DFT results

crystal & symmetry & system & theory & remark & result \\
\hline
Ca2Pt3PdAl4 & P-4m2 & neutral Pt vacancy (5-fold site), 30-atom cell & DFT-HSE06 & - & density of states within about 0.4 eV of the Fermi level 0.390 states/eV per atom \\
orthorhombic TiNb$_{2}$(0 0 1) slab & Cmcm, orthorhombic & d$_{slab}$ = 9.5 Å & DFT-PBEsol & - & work function 4.67 eV \\
trigonal Y$_{3}$Rh$_{2}$NiIn$_{3}$ & P31m, trigonal & yttrium-site scandium, site fraction 1/9 & DFT-PBEsol & - & substitution energy 0.23 eV \\
W3Mo2Ni & Amm2 & (010) surface, 6.4 Å film & HISS & - & work function 4.16 eV \\
orthorhombic Fe$_{5}$Ag$_{2}$Pt$_{2}$Ni & Pmm2, orthorhombic & - & PET-OMat-S (machine-learned potential) & doubtful: the cell and its end members may not have kept one structure & energy of mixing from Fe5Pt4Ni and Fe5Ag4Ni in the Pmmm structure -13.7 meV/atom \\
Si-I & - & substitutional molybdenum dopant, site fraction 1/54 & PBEsol+DMFT & - & largest lasting moment of a d shell in the paramagnet 1.966 μB; largest instantaneous moment of a d shell 2.470 μB \\
monoclinic ScTaS$_{4}$ & P2/m, monoclinic & 2D sheet, 1-layer-thick film & r²SCAN+D3(BJ) & - & electron affinity 5.95 eV \\
cubic Mn$_{2}$RuSn(1 1 0) slab & F$\bar{4}$3m, cubic & d$_{slab}$ = 6.4 Å & DFT-HSE06 & - & calculated band gap 0.00 eV \\
rhombohedral Mg$_{2}$PtGaO$_{6}$ & R3, rhombohedral & gallium-site silicon, site fraction 1/4 & DFT-PBEsol & - & density of states within about 0.4 eV of the Fermi level 0.381 states/eV per atom \\
tetragonal WMoPd$_{4}$ & P4/mmm, tetragonal & - & DFT-r2SCAN & - & density of states within about 0.2 eV of the Fermi level 0.753 states/eV per atom \\
Heusler ScPd$_{2}$Pb(1 1 0) slab & - & d$_{slab}$ = 7.0 Å & DFT (LDA) & - & density of states within about 0.2 eV of the Fermi level 0.522 states/eV per atom \\
rhombohedral Ga$_{7}$AlAs$_{7}$Sb & R3m, rhombohedral & neutral antisite antimony on the gallium sublattice (site 3 of 7), 48-atom supercell, elemental reference states & DFT-HSE06 & doubtful: it includes the strain energy of another functional's geometry & formation energy 2.85 eV \\